[ωB97M-V//ωB97X-D3(BJ)] gas-phase dissociative electron attachment e⁻ + NiCl2(SMe2) → NiCl(SMe2)⁻ + Cl (remark: not checked against measurements; the double hybrid and the other functionals disagree): thermochemical threshold energy at 0 K = 2.73 eV
[r2SCAN-D4//ωB97X-D3(BJ)] F⁻ production by DEA to gas-phase RuFCl₃ with RuCl₃ as the neutral fragment (remark: not checked against measurements; a ground state's spin is unsure): thermochemical threshold energy at 0 K = 0.08 eV
[B2GP-PLYP-D3(BJ)//ωB97X-D3(BJ)] gas-phase electron-impact dissociative ionization e + SiF₂BrI → SiFBrI⁺ + F + 2e (remark: not checked against measurements): thermochemical threshold energy at 0 K = 14.14 eV
[PBE0-D3(BJ)//ωB97X-D3(BJ)] Cl⁻ production by DEA to gas-phase BCl₂(NH₂) with BCl(NH₂) as the neutral fragment (remark: not checked against measurements): thermochemical threshold energy at 0 K = 1.58 eV
[ωB97M-V//ωB97X-D3(BJ)] the gas-phase dissociative ionization e⁻ + GaH(NMe2) → Ga(NMe2)⁺ + H + 2 e⁻ (remark: not checked against measurements): thermochemical threshold energy at 0 K = 8.63 eV
[PBE0-D3(BJ)//ωB97X-D3(BJ)] the gas-phase ion-pair formation e⁻ + MoOCl3 → MoOCl2⁺ + Cl⁻ + e⁻ (remark: not checked against measurements): thermochemical threshold energy at 0 K = 9.03 eV
[ωB97M-V//ωB97X-D3(BJ)] gas-phase electron-impact dissociative ionization e + C₂HF → C₂F⁺ + H + 2e, parent molecule: fluoroacetylene: thermochemical threshold energy at 0 K = 16.68 eV
[PBE0-D3(BJ)//ωB97X-D3(BJ)] gas-phase ion-pair formation e⁻ + NHMe → NMe⁺ (rearranged) + H⁻ + e⁻, parent molecule: methylaminyl radical (remark: not checked against measurements): thermochemical threshold energy at 0 K = 10.57 eV
[ωB97M-V//ωB97X-D3(BJ)] gas-phase dissociative electron attachment e⁻ + ZnEt(OSiMe3) → ZnEt + OSiMe3⁻ (remark: not checked against measurements): thermochemical threshold energy at 0 K = 1.65 eV
[CCSD(T)//ωB97X-D3(BJ)] the gas-phase dissociative electron attachment e⁻ + Ru(O)H2 → Ru(O)H + H⁻ (remark: not checked against measurements; some of this molecule's thresholds have a large triples correction): thermochemical threshold energy at 0 K = 2.06 eV
[B2GP-PLYP-D3(BJ)//ωB97X-D3(BJ)] electron-induced heterolytic dissociation Pt(C₂H₄)(CO)₃ → Pt(C₂H₄)(CO)₂⁻ + CO⁺ in the gas phase (remark: not checked against measurements): thermochemical threshold energy at 0 K = 13.93 eV
[PBE0-D3(BJ)//ωB97X-D3(BJ)] gas-phase electron-impact dissociative ionization e + VOF → VO⁺ + F + 2e (remark: not checked against measurements): thermochemical threshold energy at 0 K = 12.93 eV